DFT results

Task: estimate the TM result for a Nb_Ti center in hexagonal Ir3Ti in P63/mmc (1 of 6 replaced) (remark: doubtful: it includes the strain energy of another functional's geometry).
Answer: ΔE_sub 0.1 eV

Task: estimate the r²SCAN result for In substituting for Ge (site 1 of 6) in SnGe3Si in Cm (1 in 18).
Answer: ΔE_sub 0.5 eV

Q: What does SCAN+rVV10 give for a Co_Ag center in trigonal CdAgLaP2 in P3m1 (1 of 9 replaced) (remark: doubtful: it includes the strain energy of another functional's geometry)?
A: The ΔE_sub is 0.1 eV.

Task: estimate the r²SCAN result for a W_Mo center in tetragonal MoLa2O6 in I41/acd (1 of 4 replaced) (remark: doubtful).
Answer: ΔE_sub -0.7 eV

Q: What does LDA give for a Co_Ni center in hexagonal Ni3N (1 of 18 replaced) (remark: doubtful: it includes the strain energy of another functional's geometry)?
A: The ΔE_sub is 0.0 eV.

Q: What does GGA-PBEsol give for a Sb_Te center in monoclinic In4TeS3 in Pm (1 of 4 replaced)?
A: The ΔE_sub is 1.2 eV.

Q: What does r²SCAN+SOC give for a Zn_Al center (site 5 of 5) in monoclinic Al9Ni2 in P21/c (1 of 36 replaced) (remark: doubtful: it includes the strain energy of another functional's geometry)?
A: The ΔE_sub is 0.2 eV.

Q: What does HSE give for an Y_Eu center in trigonal Mg2EuSb2 in P-3m1 (1 of 6 replaced) (remark: doubtful: it includes the strain energy of another functional's geometry)?
A: The ΔE_sub is 0.9 eV.

Task: estimate the PET-OMat-S (machine-learned potential) result for a Ca_Sr center in trigonal Nb3Sr2KO9 in P-3m1 (1 of 4 replaced).
Answer: ΔE_sub 0.4 eV

Q: What does r²SCAN+SOC give for a Ti_Y center in monoclinic CuRuY in C2/m (1 of 12 replaced) (remark: doubtful: it includes the strain energy of another functional's geometry)?
A: The ΔE_sub is 0.8 eV.

Task: estimate the SevenNet-l3i5 (machine-learned potential) result for a Pt_Au center in delta-SnAu in P63/mmc (1 of 16 replaced).
Answer: ΔE_sub -0.8 eV

Q: What does HSE give for an Ir_Sn center in LN-type SnZnO3 (1 of 8 replaced) (remark: doubtful: it includes the strain energy of another functional's geometry)?
A: The ΔE_sub is 3.5 eV.

Task: estimate the HSE result for a N_O center (site 2 of 2) in monoclinic Ta2BaNaO6 in C2/m (1 of 18 replaced).
Answer: ΔE_sub 2.6 eV

Task: estimate the PET-MAD-S 1.6 (machine-learned potential) result for a Bi_Pb center in rhombohedral PbLa3C in R-3m (1 of 7 replaced).
Answer: ΔE_sub -0.3 eV

Q: What does LDA give for a Te_P center in tetragonal NiYP2 in I-4m2 (1 of 18 replaced) (remark: doubtful: it includes the strain energy of another functional's geometry)?
A: The ΔE_sub is 1.3 eV.

Task: estimate the LDA result for a Ga_Sn center (site 2 of 3) in monoclinic Sn3Si13 in Pm (1 of 6 replaced) (remark: doubtful: it includes the strain energy of another functional's geometry).
Answer: ΔE_sub -0.3 eV

Q: What does GGA-PBEsol give for a Fe_Co center in tetragonal Al5CoSc in P4/mmm (1 of 4 replaced)?
A: The ΔE_sub is 0.5 eV.

Task: estimate the PET-MAD-S 1.6 (machine-learned potential) result for V substituting for Ti in Hf5TiN6 in P-6m2 (1 in 4).
Answer: ΔE_sub 1.6 eV

Task: estimate the LDA result for Rh substituting for Zr (6-fold site) in hexagonal ZrO in P-62m (1 in 18) (remark: doubtful: it includes the strain energy of another functional's geometry).
Answer: ΔE_sub 5.3 eV

Task: estimate the mBEEF result for a Te_Se center in stannite SnCdAg2Se4 (1 of 20 replaced) (remark: doubtful: it includes the strain energy of another functional's geometry).
Answer: ΔE_sub 0.2 eV

Q: What does GGA-PBEsol give for a C_B center (3-fold site) in monoclinic Nb3B4 in C2/m (1 of 20 replaced)?
A: The ΔE_sub is 2.2 eV.

Q: What does r²SCAN+SOC give for W substituting for Mo (site 1 of 3) in Mo3VS3Te5 in P1 (1 in 6) (remark: doubtful: it includes the strain energy of another functional's geometry)?
A: The ΔE_sub is 0.5 eV.

Q: What does PET-OMat-S (machine-learned potential) give for Sn substituting for Te in 2H-WTe2 in P63/mmc (1 in 16) (remark: doubtful: it includes the strain energy of another functional's geometry)?
A: The ΔE_sub is 1.9 eV.

Task: estimate the MACE-MPA-0 (machine-learned potential) result for a K_Sr center in tetragonal Mg4SrGe3 in P4/mmm (1 of 4 replaced).
Answer: ΔE_sub 1.2 eV